DFT results

| compound | space group | case | theory | remark | result |
|---|---|---|---|---|---|
| Ba3Fe2SnO9 | P4/mmm | Cr substituting for Fe, 1 in 4 | DFT (r2SCAN) | - | net spin magnetic moment per cell 14 Bohr magnetons |
| Li₄ZnN₂ | #166 | neutral antisite Li on the Zn sublattice (Li_Zn), supercell of 28 atoms | DFT (r2SCAN) | doubtful | net spin magnetic moment per cell 0.480 Bohr magnetons; largest on-site spin moment 0.092 Bohr magnetons |